Simulation summary

At the r²SCAN level, FeB₄ (P6₃/mmc) shows a single-crystal elastic constant C11 of 485 GPa, a single-crystal elastic constant C12 of 115 GPa, a single-crystal elastic constant C13 of 112 GPa, a single-crystal elastic constant C33 of 601 GPa and a single-crystal elastic constant C44 of 222 GPa.
At the r²SCAN level, Li₃Ce₃MnSe₈ (R-3m) shows a site-resolved magnetic moment (Ce) of 0.76 μ_B and a site-resolved magnetic moment (Mn) of 4.02 μ_B.